When a sheet of magnesium tin oxide MgSn3O4 (#107) (thickness 1 layer) is calculated with HSEsol (remark: doubtful), the ionization energy is 3.90 eV.
We ran HSE06 on the (100) face of FrLiPo (#129) (15.4 Å thick film) and found that its ionization energy is 4.04 eV.
We ran HSE06+D3(BJ) on a sheet of SbSeO (#5) (thickness 1 layer) and found that its ionization energy is 5.43 eV.
In experiments on SnS2 (P-3m1), the ionisation energy is 6.44 eV (single crystal, 300 K, slight surface contamination, possible band bending, XPS). When a sheet of 2H-SnS2 (thickness 1 layer) is calculated with PBEsol+D3(BJ), the ionization energy is 6.79 eV.
When the (010) face of Cu2SiS3 (#43) (16.5 Å thick film) is calculated with HSE12s, the ionization energy is 6.15 eV.
When the (010) face of magnesium cadmium zinc telluride MgCdZn3Te5 (#8) (4.4 Å thick film) is calculated with r2SCAN, the ionization energy is 5.72 eV.
We ran HSE06 on the (010) surface of ScGaN2 (C2/m) (4.6 Å film) (remark: doubtful: the cell's symmetry or starting geometry may have kept it from a lower structure) and found that its ionization energy is 4.07 eV.
We ran HISS on the (101) surface of Cu2CoBr4 (I-42m) (4.9 Å film) and found that its ionization energy is 7.11 eV.
We ran r2SCAN on the (11-20) face of lithium barium strontium antimonide Li2BaSrSb2 (#164) (4.8 Å thick film) and found that its ionization energy is 3.22 eV.
We ran vdW-DF-C09 on the (110) face of ordered Cs0.2Rb0.8Br (#139) (10.4 Å thick film) and found that its ionization energy is 5.53 eV.
When the (110) face of potassium indium bromide K3In2Br5 (#139) (13.0 Å thick film) is calculated with HSEsol, the ionization energy is 5.20 eV.
When a sheet of WSSe (#51) (2 monolayers) is calculated with TASK, the ionization energy is 5.17 eV.
When the (001) face of potassium thallium bromide K2TlBr3 (#71) (13.9 Å thick film) is calculated with PBEsol, the ionization energy is 4.85 eV.
When the (010) face of GaAlPSb (#8) (10.2 Å thick film) is calculated with r2SCAN+rVV10, the ionization energy is 5.04 eV.
We ran HLE17 on a (100) film of BaCuSF (thickness of about 8 Å, with substitution of the outermost F by Br) and found that its ionization energy is 6.19 eV.
When the (100) face of copper zinc oxide Cu2ZnO3 (#59) (3.9 Å thick film) is calculated with r2SCAN, the ionization energy is 5.58 eV.
We ran SCAN+rVV10 on the (010) face of Rb2H2Te (#15) (11.8 Å thick film) and found that its ionization energy is 3.63 eV.
When the (010) face of Ga3NPAs (#44) (5.5 Å thick film) is calculated with mBEEF, the ionization energy is 4.96 eV.
When the (100) face of GaAlNAs (#31) (13.9 Å thick film) is calculated with LDA, the ionization energy is 4.96 eV.
We ran WC on the (101) face of α-TeO2 (#92) (8.1 Å thick film) and found that its ionization energy is 5.66 eV.
When the (010) face of potassium palladium sulfide K2PdS2 (#36) (5.7 Å thick film) is calculated with HISS+SOC, the ionization energy is 3.69 eV.
When the (010) face of ordered Cd0.5Zn0.5S (#26) (20.6 Å thick film) is calculated with HISS, the ionization energy is 6.84 eV.
We ran HISS on the (11-20) face of thallium chromium osmium oxide TlCrOsO6 (#149) (5.1 Å thick film) and found that its ionization energy is 7.92 eV.
When the (110) face of cesium silver bromide Cs5AgBr4 (#139) (14.5 Å thick film) is calculated with PBEsol, the ionization energy is 3.64 eV.